DFT results

SevenNet-0 (machine-learned potential) predicts that tetragonal Nb<sub>2</sub>W<sub>2</sub>Mo in I4/mmm, tetragonal has an elastic tensor component C<sub>44</sub> of 26.23 GPa and a Poisson's ratio (Hill) of 0.435.

PET-OMat-S (machine-learned potential) gives PdNi2 in P-3m1 an elastic tensor component C<sub>44</sub> of 71.10 GPa.

SevenNet-l3i5 (machine-learned potential) predicts that trigonal FePtNi in P3m1, trigonal has an elastic tensor component C<sub>44</sub> of 35.08 GPa, a Poisson's ratio (Hill) of 0.371, a longitudinal sound speed in the polycrystalline material of 4.504 km/s, an aggregate shear-wave velocity V<sub>S</sub> of 2.040 km/s and a Debye temperature Θ<sub>D</sub> from the average sound velocity of 293.9 K.

MACE-MPA-0 (machine-learned potential) predicts that tetragonal MgCu<sub>2</sub>ZrC<sub>2</sub> in P4/mmm, tetragonal has an elastic tensor component C<sub>44</sub> of 36.26 GPa and a Poisson's ratio (Hill) of 0.287.

MACE-MPA-0 (machine-learned potential) gives tetragonal CrTiHfN<sub>3</sub> in I4mm, tetragonal an elastic tensor component C<sub>44</sub> of 68.90 GPa, a Poisson's ratio (Hill) of 0.308, a longitudinal sound speed in the polycrystalline material of 6.389 km/s, an aggregate shear-wave velocity V<sub>S</sub> of 3.365 km/s and a Debye temperature Θ<sub>D</sub> from the average sound velocity of 517.1 K.

PET-OMat-S (machine-learned potential) gives Sc2InAl2N5 in R3m an elastic tensor component C<sub>44</sub> of 109.8 GPa and a Poisson's ratio (Hill) of 0.248.

PET-OMat-S (machine-learned potential) gives trigonal GaAlPSb in P3m1, trigonal an elastic tensor component C<sub>44</sub> of 23.71 GPa, a Poisson's ratio (Hill) of 0.287, a Vickers hardness (empirical model) of 4.326 GPa, a longitudinal sound speed in the polycrystalline material of 4.861 km/s, an aggregate shear-wave velocity V<sub>S</sub> of 2.656 km/s and a Debye temperature Θ<sub>D</sub> from the average sound velocity of 299.6 K.

PET-OMAD-S+D3(BJ) (machine-learned potential) predicts that SrCaAsBr in P4/mmm has an elastic tensor component C<sub>44</sub> of 16.90 GPa, a Poisson's ratio (Hill) of 0.231, a longitudinal sound speed in the polycrystalline material of 4.113 km/s, an aggregate shear-wave velocity V<sub>S</sub> of 2.434 km/s and a Debye temperature Θ<sub>D</sub> from the average sound velocity of 267.4 K.

PET-OMAD-S (machine-learned potential) gives PtCuAl4 in R-3m an elastic tensor component C<sub>44</sub> of 39.74 GPa, a Poisson's ratio (Hill) of 0.321, a longitudinal sound speed in the polycrystalline material of 5.167 km/s, an aggregate shear-wave velocity V<sub>S</sub> of 2.655 km/s and a Debye temperature Θ<sub>D</sub> from the average sound velocity of 348.4 K.

rigid-ion Morse (force field) gives rhombohedral Sc<sub>4</sub>Zr<sub>2</sub>TiO<sub>12</sub> in R-3, rhombohedral an elastic tensor component C<sub>44</sub> of 127.3 GPa, a maximum zone-centre vibrational frequency of the computational cell of 818.9 cm-1 and an enthalpy of mixing ΔH<sub>mix</sub> from the R-3 end members Sc<sub>4</sub>Ti<sub>3</sub>O<sub>12</sub> and Sc<sub>4</sub>Zr<sub>3</sub>O<sub>12</sub> of 7.593 meV atom⁻¹.

MACE-MPA-0 (machine-learned potential) predicts that YCd4SbS2O2 in P4/mmm has an elastic tensor component C<sub>44</sub> of 10.45 GPa and a maximum zone-centre vibrational frequency of the computational cell of 357.6 cm-1.

MACE-MPA-0 (machine-learned potential) gives Ga4Al4P7As in P3m1 an elastic tensor component C<sub>44</sub> of 35.49 GPa.